crystal  case  functional  remark  result
clean NiSi(010) (Pnma setting, b the shortest axis)  surface Ni atom (bonded to H and 4 Si, and to Si of the adsorbate; 0.1 Å above the adsorbate-free surface's top heavy atom) beside reacted SiH4 (split into SiH3 (on Ni and Si) and H (on Si)), coverage 0.89 × 10¹⁴ cm⁻²  r2SCAN ΔSCF on r2SCAN+rVV10 geometries  its lab check passed, but had no case like this; the thin slab distorts; the surface is metastable, as it has a lower form; its calibration, in a metal, may not carry over; other products may be lower  core-level Ni 2p3/2 binding energy (from the Fermi level, calibrated to one measured line) 853.23 eV
pristine NiAl(110)  surface Ni atom (bonded to H, 6 Al and 4 Ni, and to Si of the adsorbate; level with the adsorbate-free surface's top heavy atom; one of 2 alike) beside intact adsorbed SiH3(NMe2), coverage 1.08 × 10¹⁴ cm⁻²  PBEsol ΔSCF on r2SCAN+rVV10 geometries  its lab check passed, but had no case like this  core-level Ni 2p3/2 binding energy (from the Fermi level, calibrated to one measured line) 853.35 eV; core-level Ni 2p3/2 binding-energy shift (relative to the substrate's own line) 0.48 eV